Calculated properties

formula & symmetry & functional & result \\
\hline
K2NaLaF6 & P21/c & r2SCAN shifted to the HSE06 gap & zero-frequency electronic refractive index 1.43; high-frequency dielectric constant 2.03; index of refraction at 589 nm 1.43; birefringence in the long-wavelength limit 0.006; birefringence (λ = 589 nm) 0.006; ν$_{d}$ 87 \\
LaSc$_{3}$Ag$_{2}$ & #123 & r²SCAN & C$_{abs}$/V of a small sphere in water (400–700 nm) 23 μm²/μm³; C$_{abs}$/V of a small sphere in water (700–1350 nm) 6.0 μm²/μm³ \\
AgCuSn$_{2}$S$_{4}$ & #42 & r²SCAN & principal component of the electric field gradient at the silver site -5.67 ×10²¹ V/m²; asymmetry parameter η of the Ag EFG tensor 0.30; principal component of the electric field gradient at the copper site 2.07 ×10²¹ V/m²; asymmetry parameter η of the Cu EFG tensor 0.76; magnitude of e²qQ/h at the Cu site 11.0 MHz; maximum copper nuclear quadrupole resonance (NQR) frequency 6.01 MHz \\
AgMgVCl$_{6}$ & #163 & r2SCAN+U & average Bader volume per Ag atom 19.8 Å^3; average Bader volume per Mg atom 5.5 Å^3; average Bader volume per V atom 9.4 Å^3; average Bader volume per Cl atom 28.2 Å^3 \\
C$_{10}$H$_{16}$ClN$_{2}$S$_{4}$Sb & #2 & r2SCAN+rVV10 & per-atom electron population of the occupied N(2p) states 3.2; centroid of the occupied N 2p PDOS (E$_{VBM}$ = 0) -5.64 eV; per-atom electron population of the occupied H(1s) states 0.7; centroid of the occupied H 1s PDOS (E$_{VBM}$ = 0) -5.40 eV; per-atom electron population of the occupied Sb(5s) states 1.9; centroid of the occupied Sb 5s PDOS (E$_{VBM}$ = 0) -7.40 eV \\
Y$_{4}$Au$_{5}$Zn$_{3}$ & #6 & r²SCAN & ΔE$_{f}$ -0.78 eV atom⁻¹ \\
CaLaAu2 & P21/m & r²SCAN & volume per atom 26.4 Å3/atom \\
TiZn & P4/mmm & r²SCAN & Ti 3d partial density of states at the Fermi level per eV per Ti atom 0.83; Zn 3d partial density of states at the Fermi level per eV per Zn atom 0.014 \\
LiMnFeF$_{6}$ & #150 & r2SCAN+U & average partial charge on lithium by Bader partitioning 0.92 e; average partial charge on manganese by Bader partitioning 1.70 e; average partial charge on iron by Bader partitioning 2.13 e; average partial charge on fluorine by Bader partitioning -0.79 e \\
Ti6IrP2 & P-62m & r²SCAN & ΔE$_{f}$ -0.95 eV atom⁻¹ \\
BaRh$_{6}$As$_{4}$ & #187 & r²SCAN & ε$_{1}$ at 633 nm 6.8; ε$_{2}$ at 633 nm 22 \\
MgPtIrO$_{6}$ & #163 & r²SCAN & mean atomic spin moment of iridium including its induced spin density 2.86 μ_B \\
Sc$_{3}$Cu$_{2}$Ga$_{9}$ & #71 & r²SCAN & per-atom electron population of the occupied Sc(3d) states 1.9; scandium 3d band centre (filled states only, Fermi level at zero) -2.00 eV; per-atom electron population of the occupied Cu(3d) states 9.7; copper 3d band centre (filled states only, Fermi level at zero) -3.93 eV; per-atom electron population of the occupied Ga(4s) states 1.0; gallium 4s band centre (filled states only, Fermi level at zero) -7.30 eV \\
CaMnTi$_{8}$(PO$_{4}$)$_{12}$ & #148 & r2SCAN+U & distance to the convex hull 0.0 meV per atom; density 2.99 g/cm3 \\
BaMgRhSi & #129 & r²SCAN & reflectance at a wavelength of 450 nm 38 %; reflectance at a wavelength of 550 nm 42 %; reflectance at a wavelength of 633 nm 49 %; reflectance at a wavelength of 650 nm 51 % \\
Sc2ZnGa2 & P4/mbm & r²SCAN & average Bader volume per Sc atom 12.4 Å^3; average Bader volume per Zn atom 20.9 Å^3; average Bader volume per Ga atom 22.9 Å^3 \\
tetragonal yttrium oxyfluoride & - & r²SCAN & average partial charge on yttrium by Bader partitioning 2.26 e; average partial charge on oxygen by Bader partitioning -1.40 e; average partial charge on fluorine by Bader partitioning -0.86 e \\
U2RuPt3Si4 & P-4m2 & r²SCAN & volume per atom 17.2 Å3/atom \\
CaMn$_{2}$(P$_{2}$O$_{7}$)$_{2}$ & #1 & r2SCAN+U & energy offset ΔE to the next same-spin valence band 0.04 eV \\
La$_{3}$Co$_{2}$Ga$_{9}$ & #71 & r²SCAN & density of states at the Fermi level 0.26 per eV per atom \\
Sc$_{3}$Rh$_{4}$Al & #166 & r²SCAN & per-atom electron population of the occupied Sc(3d) states 1.8; scandium 3d band centre (filled states only, Fermi level at zero) -2.87 eV; per-atom electron population of the occupied Rh(4d) states 8.4; rhodium 4d band centre (filled states only, Fermi level at zero) -3.01 eV; per-atom electron population of the occupied Al(3p) states 2.2; aluminum 3p band centre (filled states only, Fermi level at zero) -3.59 eV \\
YTa$_{4}$C$_{4}$ & #87 & r²SCAN & ε$_{1}$ at 633 nm 0.19; ε$_{2}$ at 633 nm 19 \\
Nb$_{3}$V$_{3}$Sn$_{2}$ & #155 & r²SCAN & saturation magnetisation μ_0M_s 0.21 T; Fermi-level spin polarization -45 % \\
Y$_{4}$AsTeSe$_{2}$ & #10 & r2SCAN+rVV10 & average Bader volume per Y atom 16.2 Å^3; average Bader volume per As atom 33.6 Å^3; average Bader volume per Te atom 38.4 Å^3; average Bader volume per Se atom 32.4 Å^3 \\